PBE+D3(BJ) predicts that a freestanding sheet of NbS2 (niobium disulfide) (two stacked monolayers, same orientation, sulfur above deeper-lying sulfur) has a work function of 5.4 eV. PBE gives a freestanding sheet of HfSTe (bilayer, one layer rotated by 180°, Te directly above Hf) (remark: doubtful) a work function of 4.9 eV. rVV10 predicts that a sheet of C (remark: doubtful) has a work function of 4.3 eV. rev-vdW-DF2 gives a freestanding sheet of GaSb (gallium antimonide) (bilayer, 0° twist, Sb atop Sb) a work function of 4.5 eV. rSCAN predicts that a freestanding sheet of NbSSe (2L, θ = 0°, Se-over-hollow registry) (remark: doubtful) has a work function of 6.0 eV. LDA predicts that a freestanding sheet of NbSe2 (niobium diselenide) has a work function of 5.8 eV. r2SCAN+rVV10 predicts that a sheet of CoO2 (two layers, turned 180°, O over O) has a work function of 8.1 eV. r2SCAN gives a freestanding sheet of TaS2 (tantalum disulfide) (two monolayers stacked with a 180° twist, sulfur above sulfur) a work function of 6.1 eV. SCAN gives a sheet of TaSe2 a work function of 5.5 eV. PBE+D3 predicts that a sheet of BeSiCS (two layers, turned 180°, S over C) (remark: doubtful) has a work function of 4.9 eV. LDA gives a freestanding sheet of HfSeTe (two monolayers stacked with a 180° twist, tellurium above tellurium) a work function of 5.1 eV. LDA predicts that a freestanding sheet of yttrium indium chloride YInCl2 (bilayer, one layer rotated by 180°, Cl directly above Y) (remark: doubtful) has a work function of 4.8 eV. PBE+D3(BJ) predicts that a sheet of TiSSe (two layers, turned 180°, S over Se) (remark: doubtful) has a work function of 5.4 eV. PBEsol+D3 gives a freestanding sheet of GeSSe (two monolayers stacked with a 180° twist, sulfur above sulfur) (remark: doubtful) a work function of 5.7 eV. PBEsol predicts that a freestanding sheet of GeBiSbS4 (bilayer, 0° twist, S atop S) (remark: doubtful) has a work function of 5.9 eV. LDA predicts that a freestanding sheet of CrPI (bilayer, one layer rotated by 180°, P directly above Cr) (remark: doubtful) has a work function of 4.3 eV. PBE+D3 predicts that a freestanding sheet of Cd2PCl (two monolayers stacked with a 180° twist, cadmium above cadmium) (remark: doubtful) has a work function of 4.6 eV. PBE+D3(BJ) predicts that a freestanding sheet of VTe2 (vanadium ditelluride) (two monolayers stacked with a 180° twist, tellurium above tellurium) has a work function of 4.5 eV. rev-vdW-DF2 gives a freestanding sheet of CoTe2 (cobalt ditelluride) a work function of 5.1 eV. PBE+D3(BJ) gives a freestanding sheet of NbOS (bilayer, one layer rotated by 180°, O directly above Nb) (remark: doubtful) a work function of 6.0 eV. r2SCAN+D3(BJ) gives a freestanding sheet of SnTe2 (tin ditelluride) (two stacked monolayers, same orientation, tellurium above deeper-lying tellurium) a work function of 5.1 eV. LDA predicts that a freestanding sheet of In2Te3 (indium(III) telluride) (2L, parallel, top-layer Te over bottom-layer In) has a work function of 5.5 eV. rSCAN predicts that a sheet of VSSe (remark: doubtful) has a work function of 5.6 eV. PBE+D3(BJ) gives a freestanding sheet of TiTe2 (titanium ditelluride) (bilayer, 180° twist, Te above subsurface Te) a work function of 4.8 eV. PBE+D3(BJ) predicts that a freestanding sheet of NbSeTe (bilayer, one layer rotated by 180°, Se directly above Te) (remark: doubtful) has a work function of 5.0 eV. LDA gives a freestanding sheet of VS2 (vanadium disulfide) (two monolayers stacked with a 180° twist, sulfur above sulfur) a work function of 5.8 eV. rev-vdW-DF2 gives a sheet of Ge2SbScSe5 (two layers, parallel, Se over Sb) (remark: doubtful) a work function of 4.3 eV. LDA predicts that a sheet of MoSTe (two layers, parallel, Te over Mo) (remark: doubtful) has a work function of 5.9 eV. LDA gives a freestanding sheet of SbNbC2 (2L, parallel, top-layer Sb over bottom-layer Nb) (remark: doubtful) a work function of 4.9 eV. rev-vdW-DF2 predicts that a freestanding sheet of FeBr2 (iron(II) bromide) (two stacked monolayers, same orientation, bromine above deeper-lying bromine) has a work function of 5.4 eV. PBE+D3 gives a freestanding sheet of copper aluminum sulfide CuAl2S4 (bilayer, 0° twist, S atop S) (remark: doubtful) a work function of 6.6 eV. LDA gives a freestanding sheet of platinum telluride PtTe (bilayer, 0° twist, Te atop Te) a work function of 4.7 eV.